formula & system & functional & remark & d(As_ads–H_surf), shortest [Å] & q_Bader of the adsorbed molecule [e] \\
\hline
methylated amorphous SiO2 (a model of SiOCH), with 2.8 Si-CH3 and 1.4 OH per nm² & AsH3 adsorbed, 1.45 nm² cell & r²SCAN+rVV10 & one patch of a glass that a learned potential made; the slab may have a lower form & 2.57 & 0.04 \\